DFT results

Q: What does r2SCAN molecular dynamics give for the recoil ejection of GeBr from the surface of initially bare Ge(100), with buckled dimers (p(2×2)), then modified (added HBr: 0.8 per nm²) (kick along the outward normal to the group GeBr as a whole, which has 3 Ge-Ge bonds to the surface and whose Ge lies 2.23 Å below the highest atom, 1.28 nm² cell at 0 K, one trajectory after a recoil of 7.327 eV)?
A: The largest displacement in the slab (as the GeBr comes clear) is 1.36 Å.